DFT results

Ca$_2$MnTa$_2$O$_8$ (space group C2/c) was studied in r2SCAN+U, where its 1D u$_{rms}$(Ca) at 0 K equals 0.050 Å, its 1D u$_{rms}$(Mn) at 0 K equals 0.047 Å, its 1D u$_{rms}$(Ta) at 0 K equals 0.029 Å and its 1D u$_{rms}$(O) at 0 K equals 0.058 Å.
Within r²SCAN, antiperovskite Y$_3$InC is found to have a 1D u$_{rms}$(Y) at 0 K of 0.040 Å, a 1D u$_{rms}$(In) at 0 K of 0.040 Å and a 1D u$_{rms}$(C) at 0 K of 0.059 Å.
Within r2SCAN+rVV10, α-TiNI (space group Pmmn) is found to have a 1D u$_{rms}$(Ti) at 0 K of 0.043 Å, a 1D u$_{rms}$(N) at 0 K of 0.054 Å and a 1D u$_{rms}$(I) at 0 K of 0.043 Å.
Within r2SCAN+rVV10, CH$_4$CsN$_3$ (space group Pnma) is found to have a 1D u$_{rms}$(Cs) at 0 K of 0.048 Å, a 1D u$_{rms}$(C) at 0 K of 0.062 Å, a 1D u$_{rms}$(N) at 0 K of 0.082 Å and a 1D u$_{rms}$(H) at 0 K of 0.135 Å.
Within r2SCAN+rVV10, NiPS$_3$ (space group R$\bar{3}$) is found to have a 1D u$_{rms}$(Ni) at 0 K of 0.047 Å, a 1D u$_{rms}$(P) at 0 K of 0.045 Å and a 1D u$_{rms}$(S) at 0 K of 0.051 Å.
Within r²SCAN, MgTiNi$_2$Bi$_2$ (space group I$\bar{4}$2d) is found to have a 1D u$_{rms}$(Mg) at 0 K of 0.058 Å, a 1D u$_{rms}$(Ti) at 0 K of 0.043 Å, a 1D u$_{rms}$(Ni) at 0 K of 0.042 Å and a 1D u$_{rms}$(Bi) at 0 K of 0.030 Å.
Within r²SCAN, PrBO$_3$ (space group Pnma) is found to have a 1D u$_{rms}$(Pr) at 0 K of 0.032 Å, a 1D u$_{rms}$(B) at 0 K of 0.052 Å and a 1D u$_{rms}$(O) at 0 K of 0.058 Å.
Within r²SCAN, V$_3$Se$_4$ (space group C2/m) is found to have a 1D u$_{rms}$(V) at 0 K of 0.044 Å and a 1D u$_{rms}$(Se) at 0 K of 0.039 Å.
Within r²SCAN, HfS (space group I4$_1$md) is found to have a 1D u$_{rms}$(Hf) at 0 K of 0.027 Å and a 1D u$_{rms}$(S) at 0 K of 0.042 Å.
Within r²SCAN, BaPd2P2 (space group P4/mmm) is found to have a 1D u$_{rms}$(Ba) at 0 K of 0.041 Å, a 1D u$_{rms}$(Pd) at 0 K of 0.043 Å and a 1D u$_{rms}$(P) at 0 K of 0.051 Å.
Within r²SCAN, Ba3V2O3S4 (space group P63) is found to have a 1D u$_{rms}$(Ba) at 0 K of 0.041 Å, a 1D u$_{rms}$(V) at 0 K of 0.043 Å, a 1D u$_{rms}$(O) at 0 K of 0.065 Å and a 1D u$_{rms}$(S) at 0 K of 0.056 Å.
SrZr(PO4)2 (space group P-1) was studied in r²SCAN, where its 1D u$_{rms}$(Sr) at 0 K equals 0.044 Å, its 1D u$_{rms}$(Zr) at 0 K equals 0.033 Å, its 1D u$_{rms}$(P) at 0 K equals 0.040 Å and its 1D u$_{rms}$(O) at 0 K equals 0.059 Å.